Computed values

1. Ruddlesden-Popper Sr5Ti4O13 with 2 Zr for Ti in 2 formula units, lowest arrangement found, stress-free, space group Cc, the ideal Ruddlesden-Popper cell's axes a ≤ b: PBEsol on r²SCAN+rVV10 geometries (remark: not checked against measurements) average a-axis dynamical effective charge of strontium 2.45 e, average Z*$_{bb}$(Sr) 2.45 e, site-averaged BEC of Sr along c 2.67 e, average a-axis dynamical effective charge of titanium 6.86 e, average Z*$_{bb}$(Ti) 6.86 e, site-averaged BEC of Ti along c 6.05 e
2. (001)-stacked superlattice of perovskite-structured SrTiO$_{3}$ and SrZrO$_{3}$, 2 and 2 cation planes in turn, stress-free, space group Pmc21, pseudocubic axes a ≤ b: PBEsol on r²SCAN+rVV10 geometries (remark: not checked against measurements) average a-axis dynamical effective charge of strontium 2.53 e, average Z*$_{bb}$(Sr) 2.53 e, site-averaged BEC of Sr along c 2.53 e, average a-axis dynamical effective charge of titanium 5.73 e, average Z*$_{bb}$(Ti) 5.73 e, site-averaged BEC of Ti along c 6.03 e
3. Ruddlesden-Popper Sr$_{5}$Ti$_{4}$O$_{13}$ with 1 Al and 1 Nb substituting for Ti per 2 formula units, lowest arrangement found, stress-free, space group C2, the ideal Ruddlesden-Popper cell's axes a ≤ b: PBEsol on r²SCAN+rVV10 geometries (remark: not checked against measurements) average a-axis dynamical effective charge of strontium 2.49 e, average Z*$_{bb}$(Sr) 2.49 e, site-averaged BEC of Sr along c 2.64 e, average a-axis dynamical effective charge of titanium 7.12 e, average Z*$_{bb}$(Ti) 7.12 e, site-averaged BEC of Ti along c 5.84 e